[r2SCAN+rVV10] CsGaGeO4 [P6_3, no. 173]: enthalpy of formation = -2.04 eV/atom